Calculated properties

Task: estimate the BEEF-vdW result for Ga2SiS (I-42d).
Answer: electron effective mass 0.11 m_e

Task: estimate the r²SCAN result for LiSn2Cl5 (P1).
Answer: electron effective mass 0.65 m_e

Task: estimate the r²SCAN result for Lu6IrO12 (R-3) (remark: doubtful).
Answer: electron effective mass 1.74 m_e

Q: What does PBEsol give for Al3PAs2 (Cmc21) (remark: doubtful)?
A: The electron effective mass is 0.31 m_e.

Task: estimate the SG4 result for BeCd2O3 (Cmc21).
Answer: electron effective mass 0.21 m_e

Task: estimate the vdW-DF2 result for La2PdO2 (I4/mmm).
Answer: electron effective mass 0.65 m_e

Task: estimate the SCAN result for BaSrLaTaO6 (Cm) (remark: doubtful).
Answer: electron effective mass 0.88 m_e

Q: What does OFR2 give for Ba2Zr3O8 (C2/m)?
A: The electron effective mass is 1.37 m_e.